We ran ωB97X-D3(BJ) on gaseous GeH3(NH2)⁺ (doublet, cation of: aminogermane) and found that its Hirshfeld spin population on the amido ligand is 0.91.
When gaseous WF3(NH2)⁺ (doublet, cation of: amidotrifluorotungsten) is calculated with ωB97X-D3(BJ), the Hirshfeld spin population on the amido ligand is 0.04.
We ran ωB97X-D3(BJ) on gaseous HfF3(NH2)⁻ (doublet, anion of: amidotrifluorohafnium) and found that its Hirshfeld spin population on the amido ligand is 0.03.